an H at an O vacancy site in amorphous In Si oxide with In and Si in the atomic ratio 5:1 (EF = EC, 11 sampled sites capable of trapping electrons) was studied in HSE06 (relaxed in HSE06) (remark: a learned potential made the glass; not checked against measurements), where its site fraction with stable q = +1 equals 100 %.